Computed values

| compound | space group | case | theory | remark | result |
|---|---|---|---|---|---|
| ordered InAs0.5Sb0.5 | P3m1 | - | PBEsol | - | mean distance to the nearest neighbour 2.689 Å; lattice constant a 4.449 Å; lattice constant c 7.326 Å; mean distance from the In site to its 4 nearest neighbours 2.734 Å |
| ordered W0.5Mo0.5N | C2/m | +2.4% uniaxial deformation along [010], cell otherwise fixed | PBEsol | - | mean distance to the nearest neighbour 2.171 Å; shortest distance from W to its first shell of neighbours 2.164 Å; longest distance from W to its first shell of neighbours 2.193 Å |
| GeBiSbTe4 | - | sheet, +1% uniaxial strain in its plane, at right angles to a shortest lattice vector | PBE | - | mean distance to the nearest neighbour 3.006 Å; height between the outermost atoms 11.19 Å; shortest distance from Te to its first shell of neighbours 2.845 Å; longest distance from Te to its first shell of neighbours 3.319 Å; transverse strain in the plane -0.242 % |
| SnSe (tin selenide) | P42/mmc | lattice fixed to that of PtSe | r²SCAN | - | mean distance to the nearest neighbour 2.439 Å; mean distance from the Sn site to its 4 nearest neighbours 2.439 Å |
| SnGe4SeTe4 | R3m | +1.5% uniaxial deformation along [0001], cell otherwise fixed | PBEsol | - | mean distance to the nearest neighbour 2.835 Å; shortest distance from Te to its first shell of neighbours 2.833 Å; longest distance from Te to its first shell of neighbours 3.152 Å |
| tungsten titanium oxide WTiO4 | Cmmm | +2.4% uniaxial deformation along [001], cell otherwise fixed | PBE | - | mean distance to the nearest neighbour 2.006 Å; shortest distance from O to its first shell of neighbours 1.982 Å; longest distance from O to its first shell of neighbours 2.047 Å |
| In3Ga3As5Sb | Cm | +2.25% uniaxial deformation along [010], cell otherwise fixed | PBE | - | mean distance to the nearest neighbour 2.588 Å; shortest distance from Sb to its first shell of neighbours 2.681 Å; longest distance from Sb to its first shell of neighbours 2.822 Å |
| Hg3AsSe4I | P63mc | [1-100]–[11-20] shear strain: +2.25% | PBE+D3(BJ) | - | mean distance to the nearest neighbour 2.595 Å; shortest distance from Se to its first shell of neighbours 2.437 Å; longest distance from Se to its first shell of neighbours 2.691 Å |
| C40 tungsten disilicide | - | +2.25% biaxial strain in (10-10), no Poisson relaxation | r²SCAN | - | mean distance to the nearest neighbour 2.609 Å; shortest distance from W to its first shell of neighbours 2.619 Å; longest distance from W to its first shell of neighbours 2.715 Å |
| ordered AlTe0.5Se0.5 | - | atomically thin sheet | PBE | - | mean distance to the nearest neighbour 2.571 Å; height between the outermost atoms 5.025 Å; lattice constant a 3.949 Å; mean distance from the Al site to its 4 nearest neighbours 2.587 Å |
| MgCuPCl | Pmm2 | +1.5% uniaxial strain along [100], other dimensions held | PBE | - | mean distance to the nearest neighbour 2.329 Å; shortest distance from P to its first shell of neighbours 2.211 Å; longest distance from P to its first shell of neighbours 2.506 Å |
| gallium aluminum oxide GaAlO3 | Cm | +1% biaxial strain in (001), no Poisson relaxation | PBE | - | mean distance to the nearest neighbour 1.851 Å; shortest distance from O to its first shell of neighbours 1.795 Å; longest distance from O to its first shell of neighbours 2.130 Å |
| silver hafnium oxide Ag2Hf2O5 | P4/mmm | lattice fixed to that of Na2Hf2O5 | PBE | - | mean distance to the nearest neighbour 2.167 Å; mean distance from the Ag site to its first shell of neighbours 3.020 Å |
| lithium scandium gallium sulfide Li3ScGa2S6 | - | atomically thin sheet, lattice fixed to that of Li3AlGa2S6 | PBEsol | - | mean distance to the nearest neighbour 2.315 Å; height between the outermost atoms 2.684 Å; mean distance from the Sc site to its 4 nearest neighbours 2.427 Å |
| half-Heusler NiMnSb | F-43m | +2.4% uniaxial deformation along [001], cell otherwise fixed | PBEsol | - | mean distance to the nearest neighbour 2.539 Å; shortest distance from Mn to its first shell of neighbours 2.539 Å; longest distance from Mn to its first shell of neighbours 2.539 Å |
| Na4TiP2O9 | Cmme | [010]–[100] shear strain: +6.75% | PBEsol | - | mean distance to the nearest neighbour 1.771 Å; shortest distance from P to its first shell of neighbours 1.524 Å; longest distance from P to its first shell of neighbours 1.582 Å |
| intermetallic LuCu2Li | Fm-3m | lattice fixed to that of LuCu2In | PBEsol | - | mean distance to the nearest neighbour 2.791 Å; mean distance from the Li site to its 8 nearest neighbours 2.791 Å |
| titanium ruthenium iridium oxide TiRuIr2O8 | Pmmm | +2% biaxial strain in (001), no Poisson relaxation | PBE | - | mean distance to the nearest neighbour 2.003 Å; shortest distance from Ru to its first shell of neighbours 2.007 Å; longest distance from Ru to its first shell of neighbours 2.013 Å |
| TaSbO5 | Amm2 | -2.4% uniaxial strain along [010], other dimensions held | PBEsol | - | mean distance to the nearest neighbour 1.917 Å; shortest distance from O to its first shell of neighbours 1.855 Å; longest distance from O to its first shell of neighbours 2.201 Å |
| Zr2NCl | P-6m2 | +2.4% biaxial strain in (0001), no Poisson relaxation | PBE | - | mean distance to the nearest neighbour 2.472 Å; shortest distance from Zr to its first shell of neighbours 2.365 Å; longest distance from Zr to its first shell of neighbours 2.365 Å |
| Sn4SSeTe2 | C2/m | on the lattice of Ge4SSeTe2 | LDA | - | mean distance to the nearest neighbour 2.748 Å; mean distance from the Sn site to its 6 nearest neighbours 2.816 Å |
| cubic trivanadium silicide | - | -3% biaxial strain in (111), no Poisson relaxation | PBE | - | mean distance to the nearest neighbour 2.377 Å; shortest distance from V to its first shell of neighbours 2.310 Å; longest distance from V to its first shell of neighbours 2.892 Å |
| intermetallic LiAg2Sn | Fm-3m | lattice fixed to that of LiPd2Sn | PBEsol | - | mean distance to the nearest neighbour 2.708 Å; mean distance from the Ag site to its 8 nearest neighbours 2.708 Å |
| Pt3Pd3GeSi2 | Amm2 | +2.4% biaxial strain in (001), no Poisson relaxation | PBEsol | - | mean distance to the nearest neighbour 2.481 Å; shortest distance from Pd to its first shell of neighbours 2.405 Å; longest distance from Pd to its first shell of neighbours 2.872 Å |
| intermetallic FeIr3Sn4 | R3 | +2.4% biaxial strain in (0001), no Poisson relaxation | PBEsol | not the ground state | mean distance to the nearest neighbour 2.683 Å; shortest distance from Ir to its first shell of neighbours 2.683 Å; longest distance from Ir to its first shell of neighbours 3.359 Å |
| intermetallic CoNi2 | P-3m1 | [1-100]–[0001] shear strain: +6.75% | r²SCAN | - | mean distance to the nearest neighbour 2.427 Å; shortest distance from Ni to its first shell of neighbours 2.427 Å; longest distance from Ni to its first shell of neighbours 2.554 Å |
| ordered Ge1.5Si1.5N4 | P-6 | -3% biaxial strain in (0001), no Poisson relaxation | PBEsol | - | mean distance to the nearest neighbour 1.735 Å; shortest distance from Si to its first shell of neighbours 1.697 Å; longest distance from Si to its first shell of neighbours 1.732 Å |
| ZrMo2O8 (zirconium molybdate) | - | atomically thin sheet, in-plane uniaxial ε = +3.2%, ⊥ shortest lattice translation | PBEsol | - | mean distance to the nearest neighbour 1.783 Å; height between the outermost atoms 6.841 Å; shortest distance from Mo to its first shell of neighbours 1.684 Å; longest distance from Mo to its first shell of neighbours 1.804 Å; transverse strain in the plane -1.058 % |
| Sc2Ge2Te5 | P-3m1 | -4.5% uniaxial deformation along [1-100], cell otherwise fixed | rev-vdW-DF2 | - | mean distance to the nearest neighbour 2.866 Å; shortest distance from Te to its first shell of neighbours 2.805 Å; longest distance from Te to its first shell of neighbours 3.051 Å |
| AlBO3 (aluminum orthoborate) | R-3c | lattice fixed to that of ScBO3 | PBEsol | - | mean distance to the nearest neighbour 1.556 Å; mean distance from the Al site to its 6 nearest neighbours 2.105 Å |
| K2NiF4-type strontium orthostannate | I4/mmm | +1% biaxial strain in (001), no Poisson relaxation | PBEsol | - | mean distance to the nearest neighbour 2.151 Å; shortest distance from Sr to its first shell of neighbours 2.389 Å; longest distance from Sr to its first shell of neighbours 2.389 Å |
| Hg-1223 (HgBa2Ca2Cu3O8) | - | +1.5% biaxial strain in (100), no Poisson relaxation | PBEsol | - | mean distance to the nearest neighbour 2.111 Å; shortest distance from Ba to its first shell of neighbours 2.732 Å; longest distance from Ba to its first shell of neighbours 2.916 Å |